## Pt3S4Se4Zr [P3m1, #156], external pressure of 1 GPa
rMS-RPBEl results
N(E) within ~0.4 eV of E_F: 0.141 states/eV per atom